Simulation summary

Q: What does LAK give for Mo2Ge [P-31m]?
A: The DOS within ~0.4 eV of E_F is 0.495 states/eV per atom.

Q: What does HSE06 hybrid DFT give for AlLuY2S6 [R3] (fixed Y2ScAlS6 cell)?
A: The calculated minimum direct energy gap is 3.472 eV.